Simulation summary

Task: estimate the r2SCAN+rVV10 result for Al(110) (Fm-3m)/Na2Se(110) (Fm-3m), coincidence cell 3 (remark: this method failed a lab check: work of separation).
Answer: work of separation 0.650 J/m²

Task: estimate the r2SCAN+rVV10 result for Fm-3m Au(100) on Pna21 BiInO3(110) (remark: this method failed a lab check: work of separation).
Answer: work of separation 0.618 J/m²

Q: What does r2SCAN+rVV10 give for ZrB2(11-20) (P6/mmm)/CaPdF6(01-12) (R-3) (remark: this method failed a lab check: work of separation)?
A: The work of separation is 4.00 J/m².

Task: estimate the r2SCAN+rVV10 result for PbZrO3(001) (Pbam)/BaZrO3(100) (Pm-3m).
Answer: work of separation 2.72 J/m², shortest distance across 2.09 Å and interface dipole 1.62 eV

Q: What does r2SCAN+rVV10 give for YSi2(10-11) (P6/mmm)/Si(110) (Fd-3m) (remark: this method failed a lab check: work of separation)?
A: The work of separation is 1.82 J/m².

Q: What does r2SCAN+rVV10 give for Ca(111) (Fm-3m)/IrGe4(0001) (P3121)?
A: The work of separation is 2.32 J/m², the shortest distance across is 2.75 Å and the contact potential is -1.61 eV.

Task: estimate the r2SCAN+rVV10 result for NaCl(100) (Fm-3m)/Ca3WO6(001) (P21/c).
Answer: work of separation 0.972 J/m², shortest distance across 2.25 Å and interface dipole 0.517 eV

Task: estimate the r2SCAN+rVV10 result for YNi2(111) (Fd-3m)/WC(11-20) (P-6m2).
Answer: work of separation 4.01 J/m², shortest distance across 2.24 Å and contact potential -1.68 eV

Task: estimate the r2SCAN+rVV10 result for Ag(111) (Fm-3m)/Nb5B6(010) (Cmmm), coincidence cell 2.
Answer: work of separation 2.84 J/m², shortest distance across 2.76 Å and contact potential 0.568 eV

Task: estimate the r2SCAN+rVV10 result for NiSi(011) (Pnma)/V2O5(001) (P21/m) (remark: this method failed a lab check: work of separation).
Answer: work of separation 1.44 J/m²

Task: estimate the r2SCAN+rVV10 result for FeNi3(111) (Pm-3m)/Ni(111) (Fm-3m).
Answer: work of separation 5.04 J/m², shortest distance across 2.46 Å and contact potential 0.218 eV

Task: estimate the r2SCAN+rVV10 result for TaB2(10-11) (P6/mmm)/MgO(100) (Fm-3m) (remark: this method failed a lab check: work of separation).
Answer: work of separation 0.964 J/m²

Q: What does r2SCAN+rVV10 give for Os(0001) on YOF(0001) (rhombohedral oxyfluoride structure) (remark: this method failed a lab check: a work of adhesion's change between two substrates)?
A: The work of separation is 0.570 J/m², the work of adhesion (at most twice the metal's surface energy) is 0.565 J/m² and the contact angle is 148 degrees.

Task: estimate the r2SCAN+rVV10 result for CaIn2P2(0001) (P63/mmc)/CuBS2(110) (I-42d).
Answer: work of separation 0.982 J/m², shortest distance across 2.33 Å and interface dipole -0.161 eV

Q: What does r2SCAN+rVV10 give for P63/mmc V2AlC(0001) on Fm-3m YP(100)?
A: The work of separation is 2.90 J/m², the shortest distance across is 2.35 Å and the contact potential is 0.922 eV.

Q: What does r2SCAN+rVV10 give for CuInS2(110) (I-42d)/SnO(001) (P4/nmm)?
A: The work of separation is 0.475 J/m², the shortest distance across is 2.64 Å and the interface dipole is 1.04 eV.